Simulation summary

compound, case, method, remark, result
amorphous indium-gallium oxide (1:1 In:Ga), "H atom (neighbours In at 1.95 Å (which has 6 O), In at 2.13 Å (5 O); nearest O at 2.51 and 2.93 Å) at an O vacancy holding two H (charge 0; as two H on metals; the missing O was bonded to 1 In and 2 Ga; nearest metals Ga at 1.9 Å, Ga at 2.0 Å, In at 2.2 Å, In at 3.2 Å and Ga at 3.2 Å)", r²SCAN, "such values missed their lab check, which had only other elements; a learned potential made the glass", C_Q(²H) 0.028 MHz; η (EFG) 0.78
otherwise hydrogen-terminated Ge(110) surface, "reaction CH3* + H* → CH4(g) (recombinative desorption) at two bonded surface atoms (Ge-CH3 and Sn-H), in-plane supercell area 1.36 nm²", HSE06-D3(BJ)//r2SCAN+rVV10 with a ωB97M-V cluster correction, not checked against measurements; the surface rearranged as it relaxed, energy of reaction to the separated products 0.74 eV; pre-desorption reaction energy (to adsorbed products) 0.55 eV; energy cost of desorbing the gaseous product from the surface 0.19 eV
"RhCl(CO)2(ads) → RhCl(CO)(ads) + CO(ads) on H-covered Rh(111), initial H coverage 6.0 atoms nm⁻²", slab cell with a surface area of 1.01 nm², RPBE//rev-vdW-DF2, the saddle has no imaginary mode on a rigid slab; the saddle is mainly another motion than the bond's breaking, "intrinsic activation energy of the surface step, from the adsorbed reactant 0.20 eV; ETS − E(gas-phase reactant) -1.48 eV; transition-state energy relative to that on the clean surface, both referenced to the gas phase 0.18 eV"
AlHF2(ads) → AlHF(ads) + F(ads) on Al-terminated RuAl(100), -, RPBE//rev-vdW-DF2, -, "intrinsic activation energy of the surface step, from the adsorbed reactant 0.87 eV; ETS − E(gas-phase reactant) -0.99 eV"